DFT results

With DFT (PBEsol), we obtain for interstitial O at the asymmetric 53° (12 -10 -2 3)/(-4 -6 10 13) grain boundary in hcp Ru (site ranked 100 of 161 from the most stable by a learned potential, 0.77 solute atoms per nm²) (remark: not checked against measurements) a segregation energy from its most stable site in bulk Ru (negative if bound) of -0.76 eV.